SrCaTi2O6 (space group Fm-3m) | PBE (remark: doubtful: the cell and its end members may not have kept one structure) | ΔH_mix relative to SrTiO₃ (Pm3̄m) and CaTiO₃ (Pm3̄m): 2.721 meV atom⁻¹